{"formula": "SrAgAsO4", "sg": "Cmcm", "xc": "DD-RSH-CAM", "calculated energy gap [eV]": 5.1}
{"formula": "Sn4SeTe3", "sg": "R-3m", "case": "lattice parameters set to Pb4SeTe3 values", "xc": "HSE06 hybrid DFT", "calculated energy gap [eV]": 0.4}
{"formula": "Al6BAs7", "sg": "R3m", "xc": "LC-ωPBE", "remark": "doubtful: the result may have an error that comes from the set-up or the analysis", "calculated energy gap [eV]": 9.5}
{"formula": "α-cristobalite SiO2", "sg": "P41212", "case": "-1% biaxial strain in the (100) plane", "xc": "HSE06 hybrid DFT", "calculated energy gap [eV]": 7.5, "measured": "unstrained SiO2 (α-quartz, P3121): band gap 8.9 eV"}